Simulation summary

compound; case; functional; remark; result
cubic diamond (C); Be–O defect pair (Be_C–O_C), charge -1, spin 1/2, about Cs symmetry, nucleus: C with 4 C at 1.53 to 1.55 Å, 2.33 Å from the atom with the most spin; r2SCAN on HSE06 geometries; in a test radical the isotropic part was over 25% off the all-electron value; "isotropic ¹³C hyperfine coupling a 39.2 MHz; axial ¹³C hyperfine coupling b (A∥ = a + 2b) 3.91 MHz"
4H-SiC; Mg–C defect pair (Mg_Si–Cᵢ), 4H polytype, charge +1, spin 1/2, on the quasi-cubic site of Si, about Cs symmetry, nucleus: C with 4 Si at 1.87 to 1.90 Å, 4.27 Å from the atom with the most spin, mean of 2 alike; HSE06; -; "isotropic ¹³C hyperfine coupling a 11.2 MHz; axial ¹³C hyperfine coupling b (A∥ = a + 2b) 1.71 MHz; net spin on the atom (in its Voronoi cell) 0.016 electrons; net s spin on the atom (in its PAW sphere) 0.002 electrons; net p spin on the atom (in its PAW sphere) 0.009 electrons"